titanium indium oxide (Ti3InO) (Cmcm), neutral point defect V_O, supercell of 30 atoms
functional: optB88-vdW
DOS within ~0.4 eV of EF: 0.807 states/eV per atom

TiNbMnRu intermetallic (P4mm)
functional: r2SCAN+rVV10
DOS within ~0.4 eV of EF: 0.320 states/eV per atom

lanthanum osmium germanide (LaOsGe3) (I4mm)
functional: revTPSS
DOS within ~0.4 eV of EF: 0.360 states/eV per atom

hafnium cadmium silicide (Hf11CdSi8) (I4/m)
functional: r2SCAN
DOS within ~0.4 eV of EF: 0.479 states/eV per atom

TiRh2Sn intermetallic (I4/mmm), point defect W_Ti, 1 out of 8
functional: HSE06
DOS within ~0.4 eV of EF: 0.258 states/eV per atom

ordered Zr3Ga0.5Al0.5 (P-6m2)
functional: r2SCAN+SOC
DOS within ~0.4 eV of EF: 0.814 states/eV per atom

barium silver telluride (BaAg3Te3) (R-3)
functional: r2SCAN+SOC
DOS within ~0.4 eV of EF: 0.548 states/eV per atom

Sr3Zn6Al3Si2Ge (C2)
functional: PBEsol
DOS within ~0.4 eV of EF: 0.233 states/eV per atom
SrZn2AlSi–SrZn2AlGe mixing energy (Imm2 endmembers as reference): 0.365 meV/atom